DFT results

Calculations on NaAg3ZrSe4 (P-43m) (-1% biaxial strain in the (111) plane) with r²SCAN yield a calculated band-gap energy of 1.6 eV.
In experiments on HfO2 (monoclinic, P21/c) at ambient pressure, the band gap is 5.7 eV. With LDA, we obtain for baddeleyite-type hafnium oxide (pressure: 4 GPa) a calculated band-gap energy of 3.8 eV.
Calculations on monoclinic ThRb$_{2}$Cl$_{4}$IBr (Cm) (cell parameters taken from Cs$_{2}$ThCl$_{4}$IBr) with r²SCAN+rVV10+SOC yield a calculated band-gap energy of 4.1 eV.
In experiments on GaN (F-43m), the band gap is 3.3 eV (cubic). Calculations on cubic gallium nitride with HSE06 yield a calculated band-gap energy of 3.0 eV.